Calculated properties

clean AlAs(110), reaction InCl(g) → InCl* (adsorption of a growth species), 1.36 nm² cell; r2SCAN+rVV10 (remark: charges from the smooth valence density); Bader charge of the adsorbed In atom 0.55 e; Bader charge of the adsorbed Cl atom -0.79 e
clean GaP(110), reaction InCl(g) → InCl* (adsorption of a growth species), 1.25 nm² cell; r2SCAN+rVV10 (remark: charges from the smooth valence density); Bader charge of the adsorbed In atom 0.81 e; Bader charge of the adsorbed Cl atom -0.60 e